DFT results

monoclinic HfO2, Li-Sc pair (Li_i–Sc_Hf), charge +1, spin 1/2, about C1 symmetry, nucleus: Hf with 7 O at 2.03 to 2.27 Å, 2.27 Å from the atom with the most spin
functional: PBEsol on HSE06 geometries
remark: the isotropic part lacks core polarization
isotropic hyperfine coupling constant of ¹⁷⁷Hf: -9.13 MHz
¹⁷⁷Hf anisotropic hyperfine parameter b (A∥ = a + 2b): -0.20 MHz